First-principles data

formula, space group, case, method, remark, result
NiNb2S4Se2, -, "Te substituting for S (next to 3 Nb) in a sheet, 1 in 12", hybrid DFT (HSE06), doubtful, work function φ 5.38 eV
In3ZnBa, "I4mm, tetragonal", "mercury-on-zinc substitution, 1 in 5", HISS, -, electronic DOS in a window of about ±0.4 eV centered on the Fermi energy 0.290 states/eV per atom
CuNiCa2, "R3m, rhombohedral", -, WC, -, mean atomic volume 24.7 Å³/atom
layered hexagonal MoMgN2, -, "scandium-on-magnesium substitution, 12.5% Sc", optPBE-vdW, "doubtful: the moment doesn't fit the electron count, so bands are partly filled on this k-mesh", net spin magnetic moment per cell 0.871 Bohr magnetons; largest atomic spin magnetic moment 0.107 Bohr magnetons
Y5Ru4Ga, P4/mmm, "neutral Y vacancy (13-fold site), 40-atom cell", mTASK, -, electronic DOS in a window of about ±0.4 eV centered on the Fermi energy 0.583 states/eV per atom
B5P2AsSb2, "C2, monoclinic", -, DFT (r2SCAN), -, cell parameter a 10.86 Å; cell length b 4.866 Å; c 7.677 Å; ρ 5.023 g/cm3; mean nearest-neighbour distance 2.036 Å; conventional-cell β 134.9 deg
GeO, -, "arsenic-on-oxygen substitution in a sheet, 12.5% As", MGGAC, -, calculated largest gap near E_F 1.888 eV; calculated energy of the lowest unoccupied state relative to the highest occupied state 0.000 eV
UV2, Fd-3m, -, r2SCAN+rVV10, -, electronic DOS in a window of about ±0.4 eV centered on the Fermi energy 1.593 states/eV per atom
Y8CP3Se3, "R-3m, rhombohedral", "zirconium-on-yttrium substitution (6-fold site), 1 in 16", DFT (r2SCAN), -, electronic DOS in a window of about ±0.4 eV centered on the Fermi energy 0.458 states/eV per atom
MoSnSe3Te, "P3m1, trigonal", -, r2SCAN+rVV10, -, cell parameter a 3.601 Å; c 12.97 Å
SnFe5, "P-3m1, trigonal", "(10-10) facet, 14.2 Å film", DFT (r2SCAN), -, mean nearest-neighbour distance 2.449 Å; slab thickness d between the centres of the outermost atoms 12.97 Å; minimum nearest-neighbour distance 2.307 Å
stannite SnZnAg2S4, -, "tungsten-on-tin substitution, 1 in 4", DFT (r2SCAN), -, "cell parameter a 5.480 Å; c 12.10 Å; ⟨d_NN⟩ (dopant site, 4-fold coordination) 2.297 Å; atomic volume change ΔΩ/Ω_0 -0.977 %"